{"formula": "Y at the Σ13 (320)[001] symmetric tilt grain boundary in fcc Cu", "case": "solute on the Cu site 1.3 Å away from the interface plane, boundary area of 0.69 nm² per solute atom", "xc": "DFT (r2SCAN)", "remark": "this method missed its lab check", "segregation energy from a substitutional site in bulk Cu (negative if bound) [eV]": -0.66}